First-principles data

Task: estimate the RPBE at r²SCAN's lattice result for the Sc_Ga-N_i complex in gallium mononitride (charge -1, C1 symmetry) (remark: the structure may be metastable in r2SCAN).
Answer: bond length r(N–N) in the defect center 1.451 angstrom

Q: What does RPBE at r²SCAN's lattice give for interstitial N in wurtzite AlN (P63mc) (charge -1, Cs symmetry)?
A: The bond length r(N–N) in the defect center is 1.512 angstrom.